First-principles data

Within r²SCAN+U, CaV3O8 (space group C2/m) (remark: has imaginary modes; without LO-TO splitting) is found to have a highest optical phonon frequency at Γ of 975 cm-1.